PBEsol ΔSCF on r2SCAN+rVV10 geometries run on bare (100)-oriented silicon surface with asymmetric dimers in a primitive (2×2) pattern, surface Si atom (bonded to 3 Si, and to Cl of the adsorbate; 0.4 Å below the adsorbate-free surface's top heavy atom; one of 2 alike) beside reacted TaCl5 (split into Cl4Ta (on Si) and Cl (on Si)), coverage 0.85 per nm² (remark: its lab check passed, but had no case like this; other products may be lower) finished: Si 2p3/2 XPS binding energy referred to the vacuum level of the surface before adsorption and calibrated to a single measured peak = 105.11 eV, Si 2p3/2 BE shift from the substrate signal = 0.77 eV